{"formula": "MgCdZn3Te5", "sg": "R3m", "case": "(11-20) surface, 6.6 Å film", "xc": "hybrid DFT (HSE06)", "ionization energy [eV]": 5.83}
{"formula": "Zr3AlC2 MAX phase", "case": "Bi(Zr) center (6-fold site), 1 in 18", "xc": "DFT (r2SCAN)", "near-Fermi-level density of states (DOS, window half-width ≈ 0.4 eV) [states/eV per atom]": 0.295}
{"formula": "HfZr3Au2", "sg": "P4mm, tetragonal", "case": "(110)-oriented surface, 6.9 Å film", "xc": "DFT (LDA)", "remark": "doubtful: it includes the strain energy of another functional's geometry", "surface energy [J/m^2]": 2.16}
{"formula": "Si4CGe3", "sg": "I-42m", "case": "B substituting for C, 1 in 8", "xc": "PET-MAD-S 1.6 (machine-learned potential)", "energy of substitution [eV]": -0.53}
{"formula": "Sc2PS", "sg": "Pmmn, orthorhombic", "xc": "hybrid DFT (HSE06)", "near-Fermi-level density of states (DOS, window half-width ≈ 0.4 eV) [states/eV per atom]": 0.288}
{"formula": "Rb2SiS3", "sg": "C2/m, monoclinic", "case": "Se(S) center (site 1 of 3), 16.7% Se", "xc": "hybrid DFT (HSE06)", "computed largest gap near EF [eV]": 3.628, "computed HOMO-LUMO energy gap ΔEHL [eV]": 3.628}
{"formula": "LaLu3O6", "sg": "Cm, monoclinic", "xc": "r²SCAN+D4", "ΔH_mix relative to Lu2O3 (P-3m1) and La2O3 (P-3m1) [meV atom⁻¹]": 22.88}
{"formula": "Ba2AlTe4", "sg": "P21/m", "case": "neutral Ba vacancy (8-fold site), 28-atom cell", "xc": "MS2", "remark": "doubtful: the cells may differ in a second way, such as a distortion that only some of them made, so their differences needn't come from the stated change", "near-Fermi-level density of states (DOS, window half-width ≈ 0.4 eV) [states/eV per atom]": 0.474}
{"formula": "Cd5Se3Te2", "sg": "R3m", "case": "(010) surface, 8.8 Å film", "xc": "hybrid DFT (HSE06)", "ionization energy [eV]": 6.03}
{"formula": "InGa3PSb3", "sg": "P1, triclinic", "xc": "PET-OMAD-S (machine-learned potential)", "bulk modulus K [GPa]": 51}
{"formula": "Zr2WGe2", "sg": "P4/mbm, tetragonal", "case": "(100)-oriented surface, 6.8 Å film", "xc": "r²SCAN+SOC", "near-Fermi-level density of states (DOS, window half-width ≈ 0.2 eV) [states/eV per atom]": 0.834}
{"formula": "La3MnGaSe7", "sg": "P6_3, hexagonal", "case": "Te(Se) center (site 2 of 3), 1 in 28", "xc": "DFT (r2SCAN)", "remark": "not the ground state", "energy of substitution [eV]": 0.85}
{"formula": "TaRh", "sg": "P4/mmm, tetragonal", "case": "(101)-oriented surface, 9.1 Å film", "xc": "DFT (r2SCAN)", "remark": "doubtful: the cells may differ in a second way, such as a distortion that only some of them made, so their differences needn't come from the stated change", "surface energy [J/m^2]": 2.50}
{"formula": "MnPdPt4", "sg": "C2/m, monoclinic", "xc": "r²SCAN+rVV10", "remark": "not the ground state", "near-Fermi-level density of states (DOS, window half-width ≈ 0.4 eV) [states/eV per atom]": 1.023, "spin polarization P close to the Fermi level [%]": 13.76, "largest atomic spin magnetic moment [μ_B]": 4.157, "ΔH_mix relative to MnPt5 (C2/m) and MnPd5 (C2/m) [meV atom⁻¹]": 3.239}
{"formula": "ZnV2O6", "sg": "Amm2", "case": "neutral O vacancy (2-fold site), 36-atom cell", "xc": "DFT (PBEsol)", "remark": "doubtful: the moment doesn't fit the electron count, so bands are partly filled on this k-mesh", "net spin magnetization integrated over the cell [μ_B]": 1.01, "largest atomic spin magnetic moment [μ_B]": 0.721}
{"formula": "ScZnRhO4", "sg": "Imma, orthorhombic", "case": "neutral Zn(Sc) center, 28-atom cell, from the pure elements", "xc": "r²SCAN+rVV10", "E_form [eV]": 6.27}
{"formula": "Ti2ZnO", "sg": "Cmcm", "case": "(001) surface, 8.2 Å film", "xc": "DFT (r2SCAN)", "work function Φ [eV]": 3.68}
{"formula": "PdCu5Zn6", "sg": "Cmmm, orthorhombic", "xc": "DFT (PBEsol)", "formation energy from the elements [eV atom⁻¹]": -0.17}
{"formula": "LaMn2SiN", "sg": "Cmcm, orthorhombic", "case": "(100)-oriented surface, 5.7 Å film", "xc": "N12", "remark": "not the ground state", "near-Fermi-level density of states (DOS, window half-width ≈ 0.2 eV) [states/eV per atom]": 0.897, "spin polarization P close to the Fermi level [%]": -15.86, "largest atomic spin magnetic moment [μ_B]": 2.072}
{"formula": "MgGaAs", "sg": "C2, monoclinic", "case": "(001)-oriented surface, 22.5 Å film", "xc": "WC", "ionization energy [eV]": 3.29}
{"formula": "SrCaMgAsSb", "sg": "Cmc2_1, orthorhombic", "case": "(110)-oriented surface, 8.7 Å film", "xc": "vdW-DF3-opt2", "ionization energy [eV]": 3.38}
{"formula": "Cs3Ag3P2", "sg": "R-3m, rhombohedral", "case": "neutral V(Cs) center (14-fold site), 32-atom cell, from the pure elements", "xc": "r²SCAN+SOC", "E_form [eV]": 1.97}
{"formula": "TiV5S6", "sg": "P-31m, trigonal", "xc": "DFT (LDA)", "near-Fermi-level density of states (DOS, window half-width ≈ 0.4 eV) [states/eV per atom]": 0.791}
{"formula": "Ba2CaPt7B2", "sg": "C2/m", "case": "neutral B vacancy, 36-atom cell", "xc": "BEEF-vdW", "near-Fermi-level density of states (DOS, window half-width ≈ 0.4 eV) [states/eV per atom]": 0.314}